First-principles data

Calculations on an O atom (bonded to 2 Ga and 2 Zn; 3.51 Å from the defect) at an O vacancy (charge +2; the missing O was bonded to 3 Ga; nearest metals Ga at 2.3 Å, Ga at 2.3 Å, Ga at 2.6 Å, Ga at 2.8 Å and Ga at 3.5 Å) in amorphous Ga-Zn mixed oxide with a molar Ga-to-Zn ratio of 5:1 with r²SCAN (remark: such values missed their lab check; a learned potential made the glass) yield a quadrupole coupling C_Q of ¹⁷O of 3.70 MHz and a field-gradient asymmetry η of 0.40.
Calculations on Mg diffusing interstitially in cubic BN (path: the lowest for long-range travel, charge +2) with r²SCAN (remark: not checked against measurements) yield a migration barrier of 1.35 eV, a migration volume (positive if pressure raises the barrier) of 3.6 Å³, a slope of the migration barrier with tensile biaxial strain in the (001) plane of -138 meV/%, a slope of the migration barrier with tensile strain under uniaxial stress along [110] (minimum over orientations) of -211 meV/% and a slope of the migration barrier with tensile strain under uniaxial stress along [110] (maximum over orientations) of 72 meV/%.
With rev-vdW-DF2, we obtain for the band of the skeletal bend at CH bonded to two C and Hf (the lower in wavenumber of 2 such; 2 modes per cell) at the reacting site after the step O-H* + HfCp(NMe2)3 → O-Hf(C5H5)(NMe2)2* + HNMe2 on α-cristobalite SiO2(101) with 4.9 single silanols per nm² (1.6 nm² cell) (remark: not checked against measurements; the product may have lower forms) an infrared intensity (per cell, field normal to the surface) of 0.3 km/mol.
Calculations on O vacancy decorated with 2 F atoms near the amorphous Al2O3/amorphous InGaZnO4 interface (within non-crystalline Al2O3, 5.1 Å from interface no. 2) with HSE (remark: one site in one model; includes a wider rearrangement of the stack; a lower structure may be missing; not checked against measurements) yield a binding energy (positive if bound) relative to 2 free F atoms (Fermi level at the VBM of amorphous InGaZnO4) of 2.81 eV, a binding energy (positive if bound) relative to 2 free F atoms (Fermi level at mid-gap of amorphous InGaZnO4) of 5.44 eV and a binding energy (positive if bound) relative to 2 free F atoms (Fermi level at the CBM of amorphous InGaZnO4) of 8.06 eV.
With PBE0-D3(BJ)//ωB97X-D3(BJ), we obtain for the gas-phase dissociative ionization e⁻ + Ge(NHMe)(NEtMe) → Ge(NEtMe) + NHMe⁺ (rearranged) + 2 e⁻ (remark: not checked against measurements) a thermochemical threshold energy at 0 K of 9.26 eV.
Calculations on an In atom (bonded to 6 O; 3.25 Å from the defect) at an O vacancy holding two H (charge +2; as one H on metal and a hydroxyl; the missing O was bonded to 2 In and 2 Ga; nearest metals Ga at 2.0 Å, In at 2.2 Å, Ga at 2.2 Å, In at 2.7 Å and Ga at 3.4 Å) in amorphous In-Ga mixed oxide with a molar In-to-Ga ratio of 3:1 with LAK on r²SCAN geometries (remark: such values missed their lab check, which had only other elements; a learned potential made the glass) yield a quadrupole coupling C_Q of ¹¹⁵In of 113 MHz.
Calculations on ZrO2 in the monoclinic P21/c phase with cation-site fractions of 6.25% Y and 6.25% Gd and a compensating O-site vacancy fraction of 3.12% (σ = 0, single SQS configuration, Zr28Y2Gd2O62) with r²SCAN+rVV10 yield a monoclinic angle of 98.8 degrees and a volume per cation site of 35.78 Å³.
Calculations on a pair of substitutional Si and F atoms on the Cu sublattice of Cu (space group Fm-3m) (108-site supercell, 3.08 Å apart, on lattice sites 2.53 Å apart, sharing no host neighbours) with RPBE on rescaled r²SCAN geometries (remark: the same calculation in r2SCAN missed its lab check on indium's pairs in Cu and Ag) yield a binding energy (positive if they attract) of 0.099 eV.
Calculations on an O atom (bonded to 2 In and 1 Ga at 1.87 to 2.11 Å) in amorphous InGaZnO4 with a low mass density of 5.53 g cm⁻³ (quenched, defect-free, sample ID 4) with r²SCAN with semicore states (remark: such values missed their lab check; a learned potential made the glass) yield a quadrupole coupling C_Q of ¹⁷O of 2.44 MHz.
With B3LYP-D4/C-PCM, we obtain for the aqueous cleavage of the Al-F bond of [AlF(H2O)4-F]⁺ by F⁻ (with 3 extra explicit water molecules and 1 M etchant, route where the new group first attaches to the metal) (remark: this method missed its lab check; ωB97M-V's barriers on metals are below measured ones) a Gibbs energy rise at 25 °C (between the two points that set ωB97M-V's barrier) of 58.2 kJ/mol.
Calculations on a Zn atom (bonded to 5 O; 2.76 Å from the defect) at interstitial H (charge -1; as a hydroxyl; nearest metals In at 2.5 Å, In at 2.6 Å, Zn at 2.6 Å, Zn at 2.8 Å and In at 2.9 Å) in amorphous phase of In-Ga-Zn-O with 1:1:2 cation stoichiometry with r²SCAN (remark: not checked against measurements; a learned potential made the glass; metals trap two of the electrons, and in HSE06 such forms are almost never as stable as charge +1; without the cell's charged background, about 0.2 eV higher per unit of positive charge; with the core hole its sign may differ) yield an initial-state Zn 1s binding-energy shift (relative to its element's mean in the defect-free film) of -0.27 eV and an initial-state Zn 1s binding-energy shift (relative to the same atom without the defect) of -0.07 eV.
Calculations on a Re interstitial in diamond cubic Si (space group Fd-3m) (M_tot = 1 μ_B at q = 0, M_tot = 2 μ_B at q = -1) with DD-r²SCAN (remark: the spin is unsure; such values missed their lab check) yield a relaxation energy (charge 0, from the geometry of charge -1) of 0.02 eV, a Huang Rhys factor (charge 0, from the geometry of charge -1) of 0.75, an effective phonon energy (charge 0, along the 0/-1 configuration coordinate) of 30 meV, a relaxation energy (charge -1, from the geometry of charge 0) of 0.02 eV, a Huang Rhys factor (charge -1, from the geometry of charge 0) of 0.73 and an effective phonon energy (charge -1, along the 0/-1 configuration coordinate) of 30 meV.
With LAK on r²SCAN geometries, we obtain for an O atom (bonded to 1 Ga and 3 Zn; 2.71 Å from the defect) at interstitial H (charge +1; as a hydroxyl; nearest metals Zn at 2.3 Å, Zn at 2.4 Å, Ga at 2.5 Å, Zn at 2.5 Å and Zn at 2.6 Å) in amorphous Ga-Zn mixed oxide with a molar Ga-to-Zn ratio of 1:2 (remark: such values missed their lab check; a learned potential made the glass) a quadrupole coupling C_Q of ¹⁷O of 2.03 MHz.
Calculations on gas-phase TiF4(C2H4) fragmentation yielding TiF4 and C2H4 with ωB97M-V//ωB97X-D3(BJ) (remark: not checked against measurements) yield a bond dissociation energy at 0 K of 0.15 eV.
With HSE, we obtain for Cu substituting for Si in 4H-SiC (space group P63mc) (Wyckoff position 2b, coordinated by 4 C at an average distance of 1.89 Å, chemical potentials referenced to the elemental phases (Δμ_i = 0)) (remark: not checked against measurements) a formation energy with Fermi level in mid gap of 5.48 eV, a most stable charge with Fermi level in mid gap of -1 e, a formation energy with Fermi level at valence band top (charge +1) of 5.63 eV, a formation energy with Fermi level at valence band top (charge 0) of 5.77 eV, a formation energy with Fermi level at valence band top (charge -1) of 7.05 eV and a formation energy with Fermi level at valence band top (charge -2) of 8.91 eV.
Calculations on a T-phase (P4mm) PbZr0.5Ti0.5O3 (001) layer between two grounded Cu (001) contacts (17 cation planes thick, ending in PbO, ordered alloy, fcc Cu strained to fit the film, single domain) with LDA on r²SCAN+rVV10 geometries (remark: not checked against measurements; an interface reacted) yield an out-of-plane electric field in the film (negative if it opposes the polarization) of -0.4 MV/cm.
With r²SCAN on r²SCAN+rVV10 geometries, we obtain for the reaction Hf-O + H2 → Hf-H + H-O of one molecule with one Hf-O bond in HfSiO4 glass (single 2.1 Å bond picked for low TS energy, attacked Hf 5-fold coordinated by O, leaving O 3-fold coordinated by Hf with its other bonds at 97° and 108° to this one) (remark: the same calculation in r2SCAN+rVV10 missed its lab check on reaction energies; a learned potential made the glass; the search is unsure in glasses with a metal; the attacked bond doesn't fully break) a reaction energy (from the free gas and the empty glass, negative if favourable) of 1.02 eV.
With DD-RSH-CAM, we obtain for Bi substituting for Zr in zircon (ZrSiO4) (remark: a charge may not be stable; this method missed its lab check on levels) a zero phonon line (electron capture at charge 0) of 5.21 eV, a relaxation energy (electron capture at charge 0) of 1.09 eV, a mean phonon energy (electron capture at charge 0) of 92 meV, a lower bound on the Huang Rhys factor (electron capture at charge 0) of 11.9, a classical barrier to nonradiative capture (electron capture at charge 0) of 3.87 eV and an emission peak if radiative (electron capture at charge 0) of 4.11 eV.
With LDA on r²SCAN+rVV10 geometries, we obtain for a HfO2(100) thin-film capacitor (tetragonal P42/nmc polymorph) with Ti-terminated TiN(111) electrodes at zero bias (short circuit) (8 cation planes thick, clamped to the polar phase's lattice, pseudocubic indices, fourfold axis in the plane along the polar phase's long axis, rock-salt TiN strained to fit the film, abrupt single-domain model) (remark: not checked against measurements) an out-of-plane electric field in the film (magnitude) of 0.0 MV/cm.
Calculations on CoSi2 (space group Fm-3m) (fluorite-type structure, under a constant hydrostatic pressure of 4 GPa) with GGA-PBEsol yield a lattice constant a of 5.280 Å. Experiment gives CoSi2 (fluorite, Fm-3m) at ambient pressure a = 5.365 Å (298 K).
Calculations on an O vacancy (charge +1; the missing O was bonded to 2 In, 1 Ga and 1 Zn; nearest metals Ga at 1.8 Å, In at 2.2 Å, In at 2.6 Å, Zn at 2.7 Å and Ga at 3.7 Å) in amorphous phase of In-Ga-Zn-O with 3:1:2 cation stoichiometry with HSE06 on r²SCAN geometries (remark: not checked against measurements; a learned potential made the glass; it may ionize in a larger cell; this form is never the stable one in HSE06) yield a standard deviation of the whole ESR pattern from In, Ga and H hyperfine splittings of 109.0 mT, a standard deviation of the whole ESR pattern from In, Ga and H hyperfine splittings (without the nucleus that adds most) of 21.0 mT and a participation ratio of the spin (as a share of a cell of about 170 atoms) of 0.026.
With r²SCAN, we obtain for wurtzite-type ZnO substituted with lithium on 8.33% of the cation sites and compensating oxygen vacancies on 4.17% of the oxygen sites (σ = 0, single SQS configuration, Zn44Li4O46) (remark: not checked against measurements) a lattice constant a of 3.239 Å and a lattice constant c of 5.219 Å.
Calculations on butanal adsorbed on a-WO3 surface (4.1 OH nm⁻²) representing the native oxide of tungsten (1.46 nm² supercell) with transition-state theory on rev-vdW-DF2//r²SCAN+rVV10 (remark: not checked against measurements; one patch of a glass that a learned potential made) yield a Arrhenius activation energy of molecular desorption (250 °C) of 0.87 eV, a log10 of the rate constant of molecular desorption in s⁻¹ (150 °C) of 6.9, a log10 of the rate constant of molecular desorption in s⁻¹ (250 °C) of 8.9, a log10 of the rate constant of molecular desorption in s⁻¹ (350 °C) of 10.3 and a log10 of the rate constant of molecular desorption in s⁻¹ (450 °C) of 11.2.
With r²SCAN ΔSCF on r²SCAN+rVV10 geometries, we obtain for a C atom (bonded to O and 2 C; one of 2 alike) of intact adsorbed acetylacetone (enol) on (0001) face of ruthenium with 25% of its hcp hollows filled by oxygen in a 2×2 superstructure (adsorption density 0.99 nm⁻²) (remark: its lab check passed, but had no case like this) a core-level C 1s binding energy (from the Fermi level, calibrated to one measured line) of 285.87 eV.